DFT results

compound; system; functional; remark; result
free-standing (011) slab of polar orthorhombic (Pca21) ZrO2 with 8 cation layers; c as the polar axis, biaxial strain of -1.5%, OH⁻/H⁺ adsorbed on the positive/negative polar surfaces, 1 each per 37 Å²; r2SCAN on r2SCAN+rVV10 geometries; "not checked against measurements; the bare film is only metastable"; ΔE per surface charge pair added by H2O uptake, vs. the bare slab (negative if favorable) -3.376 eV
free-standing (101) slab of polar orthorhombic (Pca21) Hf0.5Zr0.5O2 with 4 cation layers; c-axis polarization, alternating hafnium and zirconium planes, uptake of 3 H2O per face, negative face gaining 1 H⁺ from the positive face, both per 37 Å² cell; one-shot HSE06 on r2SCAN+rVV10 orbitals and geometries; "not checked against measurements; the bare film is only metastable"; H2O uptake energy per cell with respect to the clean slab (negative values favor uptake) -7.957 eV
a free-standing (101) film of 8 cation layers cut from polar orthorhombic (Pca21) HfO2; polar axis c, with 3 HCl taken up on each face per 36 Å² cell; PBEsol on r2SCAN+rVV10 geometries; "not checked against measurements; includes the effect of the field from its faces' net charge; the bare film is only metastable; it may have no barrier to the lower form; only metastable"; adsorption energy per HCl relative to the bare film (negative if favorable) -1.415 eV